Calculated properties

[r2SCAN] Ti3Ir2Si3 in Cmcm: net magnetization = 0.00 μ_B/atom